Computed values

When tetragonal Ir2Au3 (No. 139) is calculated with r²SCAN, the calculated density is 20.03 g/cc, the decomposition energy (negative if stable) is 437 meV per atom, the E_coh is 4.47 eV per atom and the electronic density of states at the Fermi level N(E_F) is 0.69 per eV per atom. When tetragonal CdZn2CrN4 (No. 82) is calculated with r²SCAN, the shear modulus μ is 57 GPa and the modulus of elasticity is 152 GPa. When tetragonal VTeF (No. 131) is calculated with r2SCAN+rVV10, the max. atomic moment is 1.65 Bohr magnetons, the net magnetization is 0.39 T, the unsigned degree of spin polarisation at E_F is 100 % and the E(lowest non-FM order) − E(FM) is 35 meV per magnetic atom. We ran r²SCAN on cubic Mn2Al3(321) (No. 213) and found that its surface energy γ is 1.56 J/m2. We ran r²SCAN on orthorhombic Mn5FeAl3B6 (No. 38) and found that its magnetic moment is 0.00 μB/atom. We ran r2SCAN+U on FeGa6CrO12 (C2/c) and found that its calculated density is 5.70 g/cc. When orthorhombic Mn5SiO12(110) (No. 65) is calculated with r²SCAN, the surface energy γ is 1.47 J/m2. When SrCaAgF5 (P4/mmm) is calculated with r²SCAN, the ΔH_f is -3.31 eV per atom.